Computed values

According to r2SCAN meta-GGA, a dilute Rh impurity in Ti3GaN2 (space group P6_3/mmc) (remark: it replaces Ga) has a ΔH_soln (at solute saturation) of 0.81 eV and a misfit volume ΔV of -0.1 Å³ per solute atom.

At the r2SCAN meta-GGA level, a dilute Ag impurity in awaruite (Ni3Fe) (remark: it replaces Fe) shows a ΔH_soln (at solute saturation) of 0.96 eV and a misfit volume ΔV of 5.1 Å³ per solute atom.

At the r2SCAN meta-GGA level, a dilute V impurity in ThCr2Si2-type Ru2BaAs2 (space group I4/mmm) (remark: it replaces Ru) shows a ΔH_soln (at solute saturation) of 0.58 eV, a misfit volume ΔV of 1.4 Å³ per solute atom and a solute magnetic moment of 1.9 μB.

According to r2SCAN meta-GGA, a dilute Cu solute in Ti9Se2 (space group Pbam) (remark: it replaces Se) has a ΔH_soln (at solute saturation) of 0.51 eV and a misfit volume ΔV of -1.7 Å³ per solute atom.

At the r2SCAN meta-GGA level, a dilute Au impurity in famatinite-type Cu3AsSe4 (remark: it replaces As) shows a ΔH_soln (at solute saturation) of 0.45 eV and a misfit volume ΔV of -1.3 Å³ per solute atom.

According to r2SCAN meta-GGA, a dilute Si solute in Sc6In2O (space group Fm-3m) (remark: it replaces In) has a ΔH_soln (at solute saturation) of 0.70 eV and a misfit volume ΔV of -9.8 Å³ per solute atom.

At the r2SCAN meta-GGA level, a dilute Ti-for-W substitution in W2C (space group P-31m) shows a ΔH_soln (at solute saturation) of -0.27 eV and a misfit volume ΔV of -0.3 Å³ per solute atom.

At the r2SCAN meta-GGA level, a dilute Si impurity in D023 Pd3Mn (remark: it replaces Pd) shows a ΔH_soln (at solute saturation) of 0.57 eV and a misfit volume ΔV of -3.1 Å³ per solute atom.

At the r2SCAN meta-GGA level, a dilute Ir impurity in CoWP (space group Pnma) (remark: it replaces Co) shows a ΔH_soln (at solute saturation) of 0.98 eV and a misfit volume ΔV of 6.0 Å³ per solute atom.

According to r2SCAN meta-GGA, a dilute As solute in D022 TiAl3 (space group I4/mmm) (remark: it replaces Al) has a ΔH_soln (at solute saturation) of 0.64 eV and a misfit volume ΔV of -0.8 Å³ per solute atom.

At the r2SCAN meta-GGA level, a dilute In impurity in anti-CdI2-type Ta2C (remark: it replaces Ta) shows a ΔH_soln (at solute saturation) of 2.68 eV and a misfit volume ΔV of 3.3 Å³ per solute atom.

According to r2SCAN meta-GGA, a dilute As solute in D019 WCo3 (space group P63/mmc) (remark: it replaces Co) has a ΔH_soln (at solute saturation) of 0.78 eV and a misfit volume ΔV of 4.2 Å³ per solute atom.

At the r2SCAN meta-GGA level, a dilute Ba impurity in 2H AlCu3 martensite (remark: it replaces Al) shows a ΔH_soln (at solute saturation) of 4.09 eV and a misfit volume ΔV of 24.6 Å³ per solute atom.

At the r2SCAN meta-GGA level, a dilute Zn solute in Heusler Rh2CuSn (space group Fm-3m) (remark: it replaces Cu) shows a ΔH_soln (at solute saturation) of -0.24 eV and a misfit volume ΔV of 1.2 Å³ per solute atom.

According to r2SCAN meta-GGA, a dilute Ca solute in ZrCuSiP (space group P4/nmm) (remark: it replaces Zr) has a ΔH_soln (at solute saturation) of 1.35 eV and a misfit volume ΔV of 7.0 Å³ per solute atom.

According to r2SCAN meta-GGA, a dilute Te impurity in RhTaGe (space group Pnma) (remark: it replaces Ge) has a ΔH_soln (at solute saturation) of 1.73 eV and a misfit volume ΔV of 7.6 Å³ per solute atom.